Calculated properties

r²SCAN run on 15R-ZnS (space group R3m) finished: ΔHf = -1.0 eV/atom; vs measured: ZnS (sphalerite, F-43m): formation enthalpy -205.98 kJ/mol, or -1.0674 eV/atom (298.15 K)